- tetragonal lead(II) titanate (P4mm), Ta$_{\mathrm{Ti}}$: HSE06 (remark: this method missed its lab check on levels) PL band width W(300 K) for hole capture by the 0 state 0.63 eV
- interstitial H in the Si$_{4}$O$_{5}$N$_{2}$/Si(001) interface region, 0.9 Å into Si from interface 1, 1 N bond(s) at q = +1, 1 Si bond(s) at q = -1: HISS (remark: one site in one model; a metastable level in HSE06; a lower state of another sort isn't counted; the same calculation in HSE06 missed its lab check) thermodynamic transition level ε(0/-1) relative to the Si valence band maximum 0.54 eV